Calculated properties

BaMg(CO3)2 (space group R-3m), (10-14) surface, ending in O over 2 O, from the bulk band edges | r2SCAN | ionization energy: 6.16 eV